Calculated properties

Formula, System, Method, Remark, "Solute-induced change in the work of separation per solute atom in the Rice-Wang model, solute on the Ir side after fracture (negative = embrittling) [eV]"
W segregant at the Ti-terminated Ir(111)/TiN(111) coincidence interface, "1.02 nm² of interface per solute atom, surface cell ratio 16:13, relative rotation 13.9°, residual TiN strain 0.8% / 0.8%", RPBE, "the same calculation in r2SCAN missed its lab check; an idealized interface, with no sites tried inside the TiN; the conductor would break within itself first", -0.45